At the DFT (PBE) level, a 2D form of GeBiSbTe4 (uniaxial strain εxx = +0.75%, x ∥ shortest lattice vector) shows an average nearest-neighbor distance of 3.023 Å, a thickness between the outermost atoms of 10.93 Å, a d<sub>min</sub>(Bi–first shell) of 3.058 Å, a maximum first-shell bond length around bismuth of 3.286 Å and an in-plane transverse strain of -0.172 %. At the DFT (r2SCAN) level, tetragonal Ta<sub>4</sub>BC in I422 (under +4.5% shear between [001] and [100]) shows an average nearest-neighbor distance of 2.401 Å, a d<sub>min</sub>(C–first shell) of 2.401 Å and a maximum first-shell bond length around carbon of 2.483 Å.